With GGA-PBEsol, we obtain for the (110) surface of tetragonal Ca₃ZrPd₄ (space group No. 123) (t_film = 12.0 Å) a workfunction of 3.27 eV. Calculations on the (100) surface of orthorhombic TaNb₂Mo₃ (space group No. 35) (t_film = 9.6 Å) with r²SCAN yield an average distance from each atom to its closest neighbor of 2.588 angstrom, a z_max − z_min of the slab's atomic positions of 8.005 angstrom and a shortest interatomic distance d_min of 2.482 angstrom. With HISS, we obtain for orthorhombic K₂LiGaAs₂ (space group No. 64) a calculated band-gap energy of 1.80 eV. With r²SCAN, we obtain for N substituting for O (site 1 of 2) in Rb4RhO5 (space group I4) (1 in 15) a total magnetic moment per cell of 6 μB and a maximum local spin moment of 1.250 μB.